Simulation summary

formula; space group; method; net magnetization [μB per atom]
CaTiSi2O6; C2/c; r2SCAN meta-GGA; 0.0